First-principles data

1. amorphous-phase GeO2, one H2 molecule: transition-state theory on PBE0-D3(BJ) on r²SCAN+rVV10 geometries (remark: not checked against measurements; a learned potential made the glass; uncertain by an order of magnitude or more; a real film may be far more permeable; in some cells one of the path's saddles is unconfirmed, so the barrier may be too low, or the top is approximate, as no saddle converged) log10 of the permeability in mol/(m s Pa) (dilute gas, 25 °C, median over 5 cells) -18.1, log10 of the permeability in mol/(m s Pa) (dilute gas, 200 °C, median over 5 cells) -16.3, log10 of the permeability in mol/(m s Pa) (dilute gas, 400 °C, median over 5 cells) -15.3
2. molybdenum disilicide (MoSi2) (space group #139), unsupported (101) film with a thickness of 1.19 nm, made, 12-atomic-layer slab, both surfaces Si-terminated, unrelaxed spacing of 0.99 Å to the subsurface Mo layer, ordered F adlayer (7.4 atoms/nm²) on the top surface, T = 300 K, transport along [010]: r2SCAN (remark: not checked against measurements) ballistic conductance per width 4.33 G₀/nm, ballistic conductance per cross-sectional area 0.283 ×10¹⁵ S/m², ratio to the bulk's ballistic conductance per area 2.61, ratio to the bulk's conductivity (at the same constant relaxation time) 1.84, ratio to the clean film's ballistic conductance (along the same crystal direction) 0.580
3. RuAl (space group Pm-3m), I migration by the interstitial mechanism, at rest I takes a site of Al and pushes that atom out, under 1 bar of I2, as if the solution stayed dilute and no compound formed: RPBE + harmonic transition-state theory on rescaled r²SCAN geometries and vibrations (remark: not checked against measurements; the lowest interstitial has a host atom off its site, which may take a high barrier to reach; the small cell strains the interstitial, raising its energy; the small cell strains the saddle, raising its energy; reaching this path from the most stable site may cost more) log10 of the permeability in atoms/(m s) (100 °C) -114.3, log10 of the permeability in atoms/(m s) (400 °C) -55.5, log10 of the permeability in atoms/(m s) (800 °C) -28.2
4. O vacancy with added 2 F near the interface of SiO2 on relaxed Si0.25Ge0.75(001), z = 0.0 Å into amorphous SiO2, with z = 0 at interface 1: r2SCAN (remark: one site in one model; shallow levels aren't counted) stable charge across the gap of Si0.25Ge0.75 0.00 e